First-principles data

Zr2SnPtSe8, nanosheet, ε = +1.6% along the shortest lattice translation, zero transverse strain
functional: LDA
strain-induced change in total energy: 1.239 meV per atom
uniaxial stress as force per unit width (positive for tension): 0.747 N/m

HfTa2C3 [Immm], +1.5% biaxial strain in the (001) plane
functional: SevenNet-l3i5 (machine-learned potential)
strain-induced change in total energy: 8.661 meV per atom
average in-plane stress (σ_xx + σ_yy)/2 (tensile > 0): 7.820 GPa

HfTiSi4 [Amm2, no. 38], +3.6% [010]/[100] shear strain
functional: PET-OMat-S (machine-learned potential)
strain-induced change in total energy: 6.733 meV per atom
shearing stress: 3.870 GPa

YScN2 [P4/mmm], +2% uniaxial strain along [110], other dimensions held
functional: SevenNet-0 (machine-learned potential)
strain-induced change in total energy: 4.973 meV per atom
uniaxial stress σ (positive in tension): 5.803 GPa